Formula & System & Functional & Remark & Result \\
\hline
amorphous SiO2 with 4.1 Si-CH3 per nm² & band of the symmetric Si-C stretch of CH3 bonded to Si (mixed with the rock of CH3 bonded to Si; motion of the slab's own bonds; one mode per cell), 1.5 nm² cell & r2SCAN+rVV10 & one small patch, and a learned potential made the glass & mean length of the stretching bonds 1.845 Å; Cartesian force constant between the bond's two atoms (along the bond) 16.2 eV/Å² \\
H-terminated Si(100)-(2×1) (one H per dimer atom) & band of the antisymmetric B-Cl stretch of Cl bonded to B (one mode per cell) at the reacting site after the step Si-H* + BCl3 → Si-BCl2* + HCl, 1.2 nm² cell & rev-vdW-DF2 & the product may have lower forms & mean length of the stretching bonds 1.757 Å \\